Simulation summary

r2SCAN gives a-In-Zn-O with an In:Zn atomic ratio of 2:1 (remark: a learned potential made the glass) a share of linked metal-oxygen polyhedra that share a corner of 73 %, a share of linked metal-oxygen polyhedra that share an edge of 27 % and a share of linked metal-oxygen polyhedra that share a face of 1 %.
RPBE//rev-vdW-DF2 gives IrO(MeCp) adsorbed on Ir(211) (remark: the same calculation in rev-vdW-DF2 missed its lab check) an E_f (vs. Ir(s), CH4(g), H2O(g), H2(g)) of 7.14 eV.
transition-state theory on ωB97M-V//r2SCAN+rVV10 gives MoO2Cl2 adsorbed on a full inhibitor layer of (3-aminopropyl)triethoxysilane (bound by APTES + H* → SiC7H18NO2* + C2H6O; 1.4 per nm²) on amorphous SiO2 with 4.1 OH per 100 Å² of surface (1.45 nm² cell, gas at 10 Pa) (remark: not checked against measurements; one patch of a glass that a learned potential made; the slab has a lower form; with estimated vibrations) a log10(equilibrium coverage) of the molecularly adsorbed species at 400 °C, as a fraction of sites and with reactions neglected of -7.2.
transition-state theory on r2SCAN+rVV10 gives the reaction [C4H4N]* + HfCl4 → Cl* + [C4H4N]HfCl3 at a full inhibitor layer of pyrrole (bound by pyrrole + OH* → C4H4N* + H2O; 3.3 per nm²), less one molecule per cell, on amorphous HfO2 with 6.7 OH per nm² (1.19 nm² cell, gas at 10 Pa) (remark: not checked against measurements; in the adsorbed product the ligand only bridges to the surface; one patch of a glass that a learned potential made; the separated products may be too high; with estimated vibrations) an Arrhenius activation energy for desorption of the gaseous product at 250 °C of 0.92 eV, a log10 of the pre-exponential of the product desorption step in s⁻¹ at 250 °C of 18.5 and a 250 °C desorption rate constant of the gaseous product, as log10(k/s⁻¹) of 9.6.
harmonic transition-state theory on RPBE//rev-vdW-DF2 predicts that the reaction CH2ICO* + O* → CHICO* + OH* on Ru(0001) (remark: the barrier may be too low, as DFT didn't follow the whole path; a reactant or product has no intact minimum) has a log₁₀(k_−1/s⁻¹), reverse step, per site with θ = 1 for each reacting adsorbate, T = 300 °C of 2.3.
r2SCAN with HSE06 band edges + a hydrogenic model with r2SCAN's band mass gives B_O in tausonite (strontium titanate) (in the growth that favours it most, with chemical potentials relative to the elements of -0.77 eV for B and -4.62 eV for O) (remark: not checked against measurements) an energy of formation for net charge +4 with the electron chemical potential at the VBM of -9.81 eV, an energy of formation for net charge +3 with the electron chemical potential at the VBM of -6.49 eV, an energy of formation for net charge +2 with the electron chemical potential at the VBM of -3.17 eV, an energy of formation for net charge +1 with the electron chemical potential at the VBM of 0.16 eV and an energy of formation for net charge 0 with the electron chemical potential at the VBM of 3.49 eV.
PBE0-D3(BJ)//ωB97X-D3(BJ) predicts that gaseous AsI2⁻ (singlet, anion of: arsenic diiodide) (remark: a ground state's spin is unsure) has a triplet energy relative to the singlet (without ZPE) of -0.03 eV.
HSE06 on r2SCAN geometries predicts that an O vacancy (charge +1; the missing O was bonded to 3 In; nearest metals In at 2.1 Å, In at 2.1 Å, In at 2.5 Å, Zn at 2.9 Å and In at 3.3 Å) in In-Ga-Zn oxide (amorphous, 4:2:3 metal atomic ratio) (remark: not checked against measurements; a learned potential made the glass; it may ionize in a larger cell; this form is never the stable one in HSE06) has an rms width of the whole ESR spectrum from In, Ga and H hyperfine coupling of 238.4 mT, a root-mean-square width of the entire electron spin resonance spectrum arising from indium, gallium and hydrogen hyperfine interactions (neglecting the nucleus that broadens it most) of 113.8 mT and an effective fraction of the ~170-atom cell over which the spin is delocalised (participation ratio) of 0.063.
ωB97M-V/SMD//B3LYP-D4 with no outer waters gives the aqueous conversion of [Cu(C3H3NS)(H2O)3]⁺ (distorted tetrahedral, singlet, ligand bound by 1 ring N) to [Cu(C3H3NS)(H2O)]⁺ (linear, singlet, ligand bound by 1 ring N) (balanced by liquid water; ligand, in any protonation state: thiazole) (remark: not checked against measurements) a standard Gibbs energy difference (products − reactants) at 25 °C of -12.7 kJ mol⁻¹.
ωB97M-V//r2SCAN+rVV10 with a CCSD(T) cluster correction gives the etch step (*Ge)2(*SiH)SiH + HCl(g) → (*Ge)2SiHCl + *SiH2 (HCl breaking the Si-Si dimer bond; Ge in place of two of the site's Si neighbours) on Si(100)-(2×1) slab fully H-capped at the dimers, one H per dimer atom (1.18 nm² cell) (remark: not checked against measurements) an adsorption energy E_ads prior to reaction, with negative values for exothermic adsorption of -0.15 eV and a ΔE from the separated reactants to the product of -0.95 eV.
r2SCAN+rVV10 with HSE06 band edges gives Ba_Mo in 2H-molybdenum disulfide (remark: not converged with the cell's size) a (-/0) CTL above the VBM of 0.35 eV and a (-/0) CTL below the CBM of 1.12 eV.
harmonic transition-state theory on RPBE//rev-vdW-DF2 predicts that the reaction Ru(tmm)* → Ru(CH2C(CH)CH2)* + H* on Ru/Si-terminated CsCl-type RuSi(110) (tmm: trimethylenemethane) has a decadic logarithm of the forward rate coefficient in s⁻¹ at 200 °C of 0.8, a decadic logarithm of the forward rate coefficient in s⁻¹ at 300 °C of 2.9, a decadic logarithm of the forward rate coefficient in s⁻¹ at 400 °C of 4.4 and a log₁₀(k_−1/s⁻¹), reverse step, per site with θ = 1 for each reacting adsorbate, T = 300 °C of 5.2.